Computed values

With r²SCAN + Boltzmann transport, we obtain for the (110) facet of body-centred cubic W with 7.9 N atoms per 100 Å² placed on it at random and then annealed (average of 2 samples, 114 Å² surface supercell) (remark: this method missed its lab check) a surface diffuseness 1 − p (0 = fully specular) of 0.598, a one surface's contribution to (ρ − ρ0)d in a thick film, averaged over all current directions of 8.69 μΩ cm nm, a thickness-normalized surface resistivity contribution, Δρ·t per surface, thick film, [001] current direction of 11.48 μΩ cm nm and a thickness-normalized surface resistivity contribution, Δρ·t per surface, thick film, [1-10] current direction of 5.91 μΩ cm nm.
Calculations on melt-quenched TaN thin film on CsCl-type RhAl(110) (44 atoms/nm² layer, averaged over 2 samples, 100 Å² surface cell) with r²SCAN + Boltzmann transport (remark: this method missed its lab check on pure metals; a learned potential made the layer; a wider cell would probably scatter more) yield a surface diffuseness 1 − p (0 = fully specular) of 0.526, a one surface's contribution to (ρ − ρ0)d in a thick film, averaged over all current directions of 14.88 μΩ cm nm, a thickness-normalized surface resistivity contribution, Δρ·t per surface, thick film, [001] current direction of 17.98 μΩ cm nm and a thickness-normalized surface resistivity contribution, Δρ·t per surface, thick film, [1-10] current direction of 11.83 μΩ cm nm.
With LAK + Boltzmann transport, we obtain for CsCl-type RhAl(110) with random on-lattice roughness from 0.5 ML of self-adatoms (average of 2 samples, 100 Å² surface supercell) (remark: the same calculation in r2SCAN missed its lab check on pure metals; a wider cell would probably scatter more) a surface diffuseness 1 − p (0 = fully specular) of 0.549, a one surface's contribution to (ρ − ρ0)d in a thick film, averaged over all current directions of 16.07 μΩ cm nm, a thickness-normalized surface resistivity contribution, Δρ·t per surface, thick film, [001] current direction of 21.54 μΩ cm nm and a thickness-normalized surface resistivity contribution, Δρ·t per surface, thick film, [1-10] current direction of 10.55 μΩ cm nm.
Calculations on thin melt-quenched Ti cap on face-centered cubic Cu(111) (26 atoms/nm² layer, averaged over 2 samples, 89 Å² surface cell) with r²SCAN + Boltzmann transport (remark: this method missed its lab check; a learned potential made the layer; so thin a layer can crystallize, which makes the result depend on the cell; a lower electronic state was found but not used) yield a surface diffuseness 1 − p (0 = fully specular) of 0.751 and a dρ/d(1/t) per surface in the thick-film limit of 8.75 μΩ cm nm.